| Crystal | Case | Theory | Remark | Result |
|---|---|---|---|---|
| bare α-quartz SiO2(0001), closed by siloxane bridges | band of the Si-O stretch of O bonded to Hf and Si (mixed with the motion of the slab's own bonds; one mode per cell) at the reacting site after the step HfCl4 → HfCl3* + Cl*, in-plane cell area of 1.4 nm² | r2SCAN+rVV10 | not checked against measurements; the product may have lower forms | IR intensity per cell with the field normal to the surface 210 km/mol |
| hydroxyl-terminated monoclinic ZrO₂(1̄11) with 2.3 terminal and 2.3 bridged OH per nm² plus 2.3 coadsorbed H₂O per nm² | band of the torsion of OH bonded to Zr (3 modes per cell), in-plane cell area of 1.3 nm² | PBEsol | not checked against measurements; rough, from few k-points | sum of the two in-plane components of the infrared intensity per cell 120 km/mol |
| clean (0001) face of α-phase Al₂O₃ | band of the rock of CH3 bonded to Si (mixed with the antisymmetric Si-C stretch of CH3 bonded to Si; the 2nd highest in wavenumber of 3 such; 2 modes per cell) at the reacting site after the step SiMe3(NMe2) → SiMe3* + NMe2*, in-plane cell area of 1.4 nm² | r2SCAN+rVV10 | not checked against measurements; the product may have lower forms | IR intensity per cell with the field normal to the surface 0.8 km/mol |
| β-Si₃N₄(0001) with 6.0 NH₂/nm² and 6.0 NH/nm² | band of the N-C stretch of CH3 bonded to N (mixed with the C-C stretch of CH3 bonded to C; the 2nd highest in wavenumber of 3 such; one mode per cell) at the reacting site after the step N-H* + Hf(NEtMe)4 → N-Hf(NEtMe)3* + HNEtMe, in-plane cell area of 1.5 nm² | r2SCAN+rVV10 | not checked against measurements; the product may have lower forms | IR intensity per cell with the field normal to the surface 6.6 km/mol |
| clean (0001) surface of ruthenium | band of the C-H stretch of CH2 bonded to C and three Ru (the lower in wavenumber of 2 such; one mode per cell) at the reacting site before the step Et* + H* → C2H6 (earlier: C2H6 dissociates at a bond to H), in-plane cell area of 1.0 nm² | PBEsol | not checked against measurements | IR intensity per cell with the field normal to the surface 5.6 km/mol |
| H-covered Si(001)-2×1 | band of the bend of GeH bonded to Ge and two Si (4 modes per cell) at the reacting site before the step BH3(g) + H* → BH2* + H2(g) (at a surface Ge atom next to Ge), 2.4 nm² cell | rev-vdW-DF2 | not checked against measurements | IR intensity per cell with the field normal to the surface 0.2 km/mol |
| (2×1)-reconstructed Si₀.₅Ge₀.₅(100) surface with each dimer atom capped by a single H | band of the Si-H stretch of SiH bonded to three Ge (one mode per cell) at the reacting site after the step Si-H* + Hf(NMe2)4 → Si-Hf(NMe2)3* + HNMe2, in-plane cell area of 1.2 nm² | PBEsol | not checked against measurements; one random arrangement of the alloy; the product may have lower forms | IR intensity per cell with the field normal to the surface 13 km/mol |
| hydroxylated monoclinic HfO₂(001) (bridging OH density 7.6 nm⁻²) | band of the bend of OH bonded to three Hf (mixed with the bend of OH bonded to two Hf; the higher in wavenumber of 2 such; one mode per cell) at the reacting site after the step O-H* + HfCl4 → O-HfCl3* + HCl, in-plane cell area of 1.1 nm² | PBEsol | not checked against measurements; the product may have lower forms; rough, from few k-points | sum of the two in-plane components of the infrared intensity per cell 100 km/mol |
| 2×1-reconstructed (100) face of germanium with one hydrogen atom chemisorbed on every dimer atom | band of the bend of GeH bonded to three Ge (8 modes per cell) at the reacting site before the step Ge-H* + Hf(NMe2)4 → Ge-Hf(NMe2)3* + HNMe2, in-plane cell area of 1.3 nm² | rev-vdW-DF2 | not checked against measurements | IR intensity per cell with the field normal to the surface 1.0 km/mol |
| AlN(10-10), with one NH2 on each top Al and one H on each top N | band of the N-H stretch of NH bonded to Al and Mo (one mode per cell) at the reacting site after the step N-H* + MoO2Cl2 → N-MoO2Cl* + HCl, 0.9 nm² cell | PBEsol | not checked against measurements; the product may have lower forms; rough, from few k-points | sum of the two in-plane components of the infrared intensity per cell 41 km/mol |